With PET-OMAD-S (machine-learned potential), we obtain for the (0001) surface of Cu2HfP2 [P-3m1] (6.1 Å film) a specific surface energy of 0.8 J m⁻².
Calculations on hexagonal GdCl₃(0001) (film thickness 4.0 Å) with DFT (r2SCAN) (remark: doubtful: it includes the strain energy of another functional's geometry) yield a specific surface energy of 0.1 J m⁻².
Calculations on Al1 Ga1 In4 N6(010) [No. 8] (film thickness 15.3 Å) with DFT (r2SCAN) yield a specific surface energy of 1.7 J m⁻².
With DFT (PBEsol), we obtain for Al3 Cu1(111) [No. 221] (film thickness 11.2 Å) a specific surface energy of 0.9 J m⁻².
With DFT (PBE), we obtain for hexagonal Lu₂O₃(0001) (film thickness 17.3 Å) a specific surface energy of 0.7 J m⁻².
Calculations on Pd1 Pt1 Te4(001) [No. 14] (film thickness 6.6 Å) with DFT (PBEsol) yield a specific surface energy of 0.4 J m⁻².
Calculations on Si1 Ti1(010) [No. 65] (film thickness 10.2 Å) with PET-MAD-S 1.6 (machine-learned potential) yield a specific surface energy of 1.3 J m⁻².
Calculations on the (11-20) surface of wurtzite MgTe [P63mc] (6.8 Å film) with DFT (PBEsol) yield a specific surface energy of 0.4 J m⁻².
With PET-OMAD-S (machine-learned potential), we obtain for In5 P3 Sb2(100) [No. 44] (film thickness 8.6 Å) a specific surface energy of 0.5 J m⁻².
With PET-OMat-S (machine-learned potential), we obtain for Co1 Pd1(112̄0) [No. 187] (film thickness 8.0 Å) a specific surface energy of 1.7 J m⁻².
When ZrO2 (tetragonal, P42/nmc) is measured, the mean surface energy is 0.9 J/m² (nanostructure, surface enthalpy, nanocrystalline samples, area from XRD crystallite size, oxide melt solution calorimetry). Calculations on tetragonal ZrO₂(101) (film thickness 5.9 Å) with PET-MAD-S 1.6 (machine-learned potential) yield a specific surface energy of 1.2 J m⁻².
Calculations on As1 Nb2 P1(010) [No. 44] (film thickness 6.8 Å) with WC (remark: doubtful: it includes the strain energy of another functional's geometry) yield a specific surface energy of 2.7 J m⁻².
With PET-OMat-S (machine-learned potential), we obtain for the (001) surface of FeB [Cmcm] (8.9 Å film) a specific surface energy of 3.0 J m⁻².
With MACE-MPA-0 (machine-learned potential), we obtain for Pd1 Pt1 Si2(100) [No. 31] (film thickness 7.1 Å) a specific surface energy of 1.4 J m⁻².
With PET-OMat-S (machine-learned potential), we obtain for H1 Ni1(110) [No. 225] (film thickness 11.7 Å) a specific surface energy of 1.5 J m⁻².
Calculations on ferroelectric orthorhombic HfO₂(100) (film thickness 7.8 Å) with DFT (PBEsol) yield a specific surface energy of 2.9 J m⁻².
Calculations on Ag2 Cd1 Li1(110) [No. 225] (film thickness 9.4 Å) with PBE+D3 (remark: doubtful: it includes the strain energy of another functional's geometry) yield a specific surface energy of 1.2 J m⁻².
Experiment gives the (001) surface of MgO (Fm-3m) a surface energy of 1.2 J/m² ((001) face, extrapolated to 0 K). With DFT (PBE), we obtain for the (001) surface of MgO [Fm-3m] (4.2 Å film) (remark: doubtful: it includes the strain energy of another functional's geometry) a specific surface energy of 0.8 J m⁻².
With DFT (r2SCAN), we obtain for Ag1 In1 Na1 Y1(110) [No. 99] (film thickness 7.7 Å) (remark: doubtful: it includes the strain energy of another functional's geometry) a specific surface energy of 0.7 J m⁻².
With DFT-LDA, we obtain for C2 Sc1 Ta1(112̄0) [No. 166] (film thickness 9.5 Å) (remark: doubtful: it includes the strain energy of another functional's geometry) a specific surface energy of 3.5 J m⁻².
With MACE-MPA-0 (machine-learned potential), we obtain for the (001) surface of BaAg2SnS4 [I222] (12.5 Å film) a specific surface energy of 0.2 J m⁻².
Calculations on Co1 Cu1 Ge2(100) [No. 31] (film thickness 8.7 Å) with DFT (PBEsol) yield a specific surface energy of 1.6 J m⁻².
With DFT (PBE), we obtain for the (001) surface of WMo2 [Fmmm] (13.5 Å film) a specific surface energy of 2.9 J m⁻².
With DFT-LDA, we obtain for the (11-20) surface of InGaNSb [P3m1] (3.9 Å film) (remark: doubtful: it includes the strain energy of another functional's geometry) a specific surface energy of 0.4 J m⁻².
With SevenNet-0 (machine-learned potential), we obtain for N2 Nb1 Ta1(100) [No. 44] (film thickness 7.2 Å) a specific surface energy of 2.4 J m⁻².
Calculations on wurtzite AlAs(112̄0) [No. 186] (film thickness 12.0 Å) with PBE+D3(BJ)-ATM yield a specific surface energy of 0.9 J m⁻².
With DFT (r2SCAN), we obtain for Ba1 Ca8 Sr1(110) [No. 83] (film thickness 6.2 Å) (remark: doubtful: it includes the strain energy of another functional's geometry) a specific surface energy of 0.6 J m⁻².
Calculations on WC-type MoP(112̄0) (film thickness 6.4 Å) with r²SCAN+rVV10 (remark: doubtful: it includes the strain energy of another functional's geometry) yield a specific surface energy of 2.8 J m⁻².
Calculations on Ge1 Si3 Ti1 Zr1(100) [No. 5] (film thickness 8.7 Å) with DFT (PBE) yield a specific surface energy of 1.5 J m⁻².
Calculations on Ga1 N3 Sc2(001) [No. 139] (film thickness 6.6 Å) with DFT-LDA (remark: doubtful: it includes the strain energy of another functional's geometry) yield a specific surface energy of 1.3 J m⁻².
Calculations on the (100) surface of Si9C [Imm2] (3.7 Å film) with MACE-MPA-0 (machine-learned potential) yield a specific surface energy of 1.0 J m⁻².
Calculations on monoclinic GaAlO₃(100) (film thickness 11.7 Å) with SevenNet-0 (machine-learned potential) yield a specific surface energy of 0.6 J m⁻².